{"compound": "TiMoCo₄", "space_group": "F4̄3m", "method": "EAM (force field)", "lowest optical phonon at the zone centre (negative if imaginary) [cm⁻¹]": 52.78}
{"compound": "Pt₇Au", "space_group": "Fm3̄m", "method": "EAM (force field)", "lowest optical phonon at the zone centre (negative if imaginary) [cm⁻¹]": 61.45}
{"compound": "ordered Si₀.₅Ge₀.₂₅Sn₀.₂₅", "space_group": "P4̄m2", "system": "[001] axis strained by -3%, remaining dimensions unchanged", "method": "GFN1-xTB (tight binding)", "lowest optical phonon at the zone centre (negative if imaginary) [cm⁻¹]": 11.01}
{"compound": "HfMoN", "space_group": "Pmn2₁", "method": "PET-OMAD-S (machine-learned potential)", "lowest optical phonon at the zone centre (negative if imaginary) [cm⁻¹]": 112.2}
{"compound": "ordered In₀.₅Ga₀.₅P₀.₅Sb₀.₅", "space_group": "Pmm2", "system": "-0.8% equibiaxial strain in (001)", "method": "PBE", "lowest optical phonon at the zone centre (negative if imaginary) [cm⁻¹]": 53.23}
{"compound": "SrPb₂TeO₆", "space_group": "Fm3̄m", "method": "SevenNet-l3i5 (machine-learned potential)", "lowest optical phonon at the zone centre (negative if imaginary) [cm⁻¹]": -202.6}
{"compound": "tantalum pentoxide", "space_group": "Cmmm", "method": "PET-OMAD-S (machine-learned potential)", "lowest optical phonon at the zone centre (negative if imaginary) [cm⁻¹]": 19.19}
{"compound": "Mg4Bi2O9", "space_group": "P-3c1", "method": "PET-MAD-S 1.6 (machine-learned potential)", "lowest optical phonon at the zone centre (negative if imaginary) [cm⁻¹]": 73.84}
{"compound": "AlGa₂N₃", "space_group": "Cmc2₁", "system": "+3.6% uniaxial strain parallel to [010]", "method": "PBEsol", "lowest optical phonon at the zone centre (negative if imaginary) [cm⁻¹]": 150.8, "mean electronic relative permittivity": 5.420, "long-wavelength refractive index (mean over directions)": 2.328}
{"compound": "ordered Cd₀.₅Zn₀.₅O", "space_group": "R3m", "system": "+1% uniaxial strain parallel to [0001]", "method": "PET-OMat-S (machine-learned potential)", "lowest optical phonon at the zone centre (negative if imaginary) [cm⁻¹]": 66.84}
{"compound": "PbSnS₂", "space_group": "R3̄m", "system": "at the lattice parameters of PbSnSe₂", "method": "PBEsol", "lowest optical phonon at the zone centre (negative if imaginary) [cm⁻¹]": -80.19}
{"compound": "PtCu₄", "space_group": "R3̄m", "method": "EAM (force field)", "lowest optical phonon at the zone centre (negative if imaginary) [cm⁻¹]": 47.24}
{"compound": "ordered W₀.₅Mo₀.₅S₃", "space_group": "P4mm", "method": "PET-MAD-S 1.6 (machine-learned potential)", "remark": "doubtful: it relaxed to a cell whose proportions differ from the given one's by over 8%", "lowest optical phonon at the zone centre (negative if imaginary) [cm⁻¹]": -63.35}
{"compound": "BaCuSnO4", "space_group": "I4mm", "method": "MACE-MPA-0 (machine-learned potential)", "lowest optical phonon at the zone centre (negative if imaginary) [cm⁻¹]": -127.0}
{"compound": "In₂YAlN₄", "space_group": "I4̄2m", "method": "PET-MAD-S 1.6 (machine-learned potential)", "lowest optical phonon at the zone centre (negative if imaginary) [cm⁻¹]": 137.9}
{"compound": "fluorite-type lutetium dihydride", "space_group": "Fm3̄m", "system": "+1% equibiaxial strain in (111)", "method": "CHGNet 0.3.0 (machine-learned potential)", "lowest optical phonon at the zone centre (negative if imaginary) [cm⁻¹]": 469.9}